intermetallic MoFePtNi (No. 119), (100) surface plane, 3.6 Å thick film | BEEF-vdW | magnetic moment 0.67 μB per atom